DFT results

When a two-dimensional crystal of PtSe₂ is calculated with GGA-PBE, the ionization potential is 5.73 eV.
We ran GGA-PBE on cubic CrInF₄ in P-43m and found that its E_f is -2.04 eV atom⁻¹.
When CdHgSe2 in P3m1 is calculated with r2SCAN+rVV10, the cell volume per atom is 28.9 Å^3/atom.
We ran GGA-PBE on Au2SrSnO4 in P-3m1 and found that its cell volume per atom is 18.0 Å^3/atom.
When monoclinic SnHfO₄ in P2₁/m is calculated with LDA, the hole conductivity effective mass (directional harmonic mean) is 1.875 m_e.
We ran GGA-PBEsol on tetragonal ScGeSe₂I in I-4m2 ((001) biaxial strain, ε = -2.4%) and found that its energy difference ΔE with respect to the unstrained lattice is 7.395 meV per atom and its direction-averaged in-plane stress σip (positive for tension) is -1.769 GPa.
When monoclinic Al₃ScO₆ in Cm (+1% (100) biaxial strain, out-of-plane dimension fixed) is calculated with GGA-PBE, the mean nearest-neighbour (NN) spacing is 1.882 Å, the minimum first-shell coordination distance d_min of Al is 1.773 Å and the longest Al bond length in the first coordination shell is 2.216 Å.
We ran PET-OMAD-S (machine-learned potential) on monoclinic AlGa₂YN₄ in Pm and found that its E_f is -0.96 eV atom⁻¹.
When α-Ti in P63/mmc (+1% biaxial strain in the (0001) plane) is calculated with GGA-PBE, the strain along the (0001) plane normal is -0.857 %.
When trigonal Mg₃SbBi in P3m1 (+1.6% (0001) biaxial strain, out-of-plane dimension fixed) is calculated with GGA-PBE, the calculated band gap is 0.00 eV.
When SnGeSiO6 in P2 is calculated with GGA-PBEsol, the calculated direct gap Eg,dir is 2.704 eV.
When tetragonal PdCoFe₂ in P4/mmm is calculated with RPBE, the average DOS within approximately ±0.2 eV of the Fermi level is 0.659 states/eV per atom, the Fermi velocity averaged over the Fermi surface is 3.495 10⁵ m/s, the spin polarization near the Fermi level is -55.11 % and the maximum site-projected spin moment is 2.925 Bohr magnetons.
We ran GGA-PBEsol on CoNiSi2 in P4/mmm (-3.6% biaxial strain in the (100) plane, other dimensions held) and found that its mean nearest-neighbour (NN) spacing is 2.338 Å, its minimum first-shell coordination distance d_min of Co is 2.332 Å and its longest Co bond length in the first coordination shell is 2.332 Å.
Measurements on unstrained InSb (zincblende, F-43m) find a bulk modulus of 48 GPa (low-temperature limit). We ran GGA-PBEsol on cubic InSb in F-43m (using the GaSb cell parameters) and found that its compression modulus is 100 GPa.
We ran RPBE on rock-salt TaC (remark: without LO-TO splitting) and found that its highest phonon wavenumber at q = 0 (without LO–TO splitting) is 530 cm-1.
We ran r²SCAN on tetragonal SiPdGe in P4/nmm and found that its cell volume per atom is 16.3 Å^3/atom.
We ran GGA-PBE on Ruddlesden–Popper Nb₂SrLi₂O₇ in I4/mmm (uniaxial [001] strain of +1.5%) and found that its CBM effective mass is 0.42 m_e.
We ran PET-OMat-S (machine-learned potential) on Hf2ZrV in Imm2 and found that its cell volume per atom is 20.6 Å^3/atom.
We ran r²SCAN on orthorhombic PdRuGe₂ in Pmn2₁ ((100) biaxial strain, ε = -1.5%) and found that its lattice parameter along the a axis is 3.290 Å, its lattice parameter b is 5.666 Å, its cell parameter along the c axis is 6.478 Å, its mass density is 9.700 g/cm3, its mean nearest-neighbour (NN) spacing is 2.462 Å and its minimum first-shell coordination distance d_min of Pd is 2.443 Å.
When trigonal Hg₂CdS₃ in P3m1 is calculated with MACE-MPA-0 (machine-learned potential), the cell volume per atom is 26.9 Å^3/atom.
We ran GFN1-xTB (tight binding) on Ga2AlP3 in P3m1 (+1% uniaxial strain along [0001]) and found that its cell volume per atom is 22.2 Å^3/atom.
When Ruddlesden–Popper Sn₂Ba₃O₇ is calculated with MACE-MPA-0 (machine-learned potential), the cell volume per atom is 16.0 Å^3/atom.
We ran PET-OMat-S (machine-learned potential) on rhombohedral NiPdPtFe in R3m ((10-10) biaxial strain, ε = +2%) and found that its cell volume per atom is 13.9 Å^3/atom.
When Ruddlesden-Popper MoSr₂O₄ (+3% (001) biaxial strain, out-of-plane dimension fixed) is calculated with GGA-PBEsol, the mean nearest-neighbour (NN) spacing is 2.152 Å, the minimum first-shell coordination distance d_min of Mo is 1.998 Å and the longest Mo bond length in the first coordination shell is 2.086 Å.